Task: estimate the r²SCAN result for Hf5C4N (R-3m) (+3.6% biaxial strain in the (0001) plane, other dimensions held).
Answer: nearest-neighbor distance averaged over all atoms 2.328 Å, smallest first-neighbour distance of nitrogen 2.390 Å and maximum first-shell bond length around nitrogen 2.390 Å

Task: estimate the GGA-PBE result for SnSi4C5 (P3m1) (+1.5% biaxial strain in the (11-20) plane, other dimensions held).
Answer: nearest-neighbor distance averaged over all atoms 1.930 Å, smallest first-neighbour distance of tin 2.084 Å and maximum first-shell bond length around tin 2.252 Å

Task: estimate the rev-vdW-DF2 result for Pd2Se3S (P21) (+2% biaxial strain in the (001) plane, other dimensions held).
Answer: nearest-neighbor distance averaged over all atoms 2.375 Å, smallest first-neighbour distance of palladium 2.407 Å and maximum first-shell bond length around palladium 2.524 Å

Task: estimate the GGA-PBEsol result for HfV5N6 (P-6m2) (on the lattice of HfNb5N6).
Answer: nearest-neighbor distance averaged over all atoms 2.184 Å and average V-site bond length (6 nearest neighbors) 2.181 Å

Q: What does GGA-PBEsol give for YSc6N7 (C2/m) (+2% biaxial strain in the (010) plane, other dimensions held)?
A: The nearest-neighbor distance averaged over all atoms is 2.247 Å, the smallest first-neighbour distance of yttrium is 2.359 Å and the maximum first-shell bond length around yttrium is 2.373 Å.

Q: What does PBE+D3(BJ) give for AuGaCl4 (C2/m) (on the lattice of AuScCl4)?
A: The nearest-neighbor distance averaged over all atoms is 2.446 Å and the average Ga-site bond length (6 nearest neighbors) is 2.437 Å.

Task: estimate the GGA-PBEsol result for WHf2VO8 (Pm) (on the lattice of WTi2VO8).
Answer: nearest-neighbor distance averaged over all atoms 1.929 Å and average Hf-site bond length (6 nearest neighbors) 2.012 Å

Task: estimate the GGA-PBEsol result for ScLuF6 (P2/m) (on the lattice of YLuF6).
Answer: nearest-neighbor distance averaged over all atoms 2.195 Å and average Sc-site bond length (8 nearest neighbors) 2.223 Å